Calculated properties

| crystal | space group | method | result |
|---|---|---|---|
| Ti(TeO3)2 | No. 4 | r2SCAN+rVV10 | mean atomic volume 14 Å^3/atom |
| NaTl3 | P63/mmc | DFT-r2SCAN | heat of formation -0.1 eV atom⁻¹ |